DFT results

compound & symmetry & functional & theoretical E$_{g}$ (G0W0, no excitonic correction) [eV] \\
\hline
cubic Na$_{3}$SbSe$_{3}$ & P2$_{1}$3 & G₀W₀@r2SCAN, before the exciton & 3.29 \\
orthorhombic Rb$_{2}$MoSe$_{4}$ & Pnma & G₀W₀@r2SCAN, before the exciton & 2.18 \\
monoclinic AgSbTeO$_{2}$F$_{6}$ & P2$_{1}$/c & G₀W₀@r2SCAN, before the exciton & 5.08 \\
orthorhombic potassium stannate (K$_{2}$SnO$_{3}$) & Pnma & G₀W₀@r2SCAN, before the exciton & 4.92 \\